NbMnPd14 (P4/mmm), Ag substituting for Pd (site 1 of 5), 1 in 28 by DFT-PBEsol => cell parameter a 5.501 Å, unit-cell parameter c 7.751 Å, average nearest-neighbor distance at the 12-coordinate dopant site 2.783 Å, relative change in mean atomic volume 0.376 %
RuRh2Pd (No. 166) by r2SCAN-L => calculated E_g 0.00 eV